DFT results

threefold vacancy beside Sc in HfO2 at Δμ(O) = −3.8 eV by our DFT code (r²SCAN, Freysoldt) => first-electron relaxation energy 1.06 eV, optical ionization energy of the first trapped electron 2.55 eV, binding energy 0.863 eV
Cl on a fourfold site next to Sn and Al in Y2O3 at a relative chemical potential Δμ(O) of −4 eV by DFT-HSE06 => first-electron relaxation energy 1.42 eV, optical ionization energy of the first trapped electron 3.41 eV, effective U -0.536 eV
threefold-coordinated oxygen vacancy adjacent to Si and Mg in ZrO2 at Δμ(O) = −3 eV by VASP (PBEsol, Makov-Payne) => first-electron relaxation energy 1.37 eV, optical ionization energy of the first trapped electron 1.63 eV, effective U -0.355 eV, binding energy 2.19 eV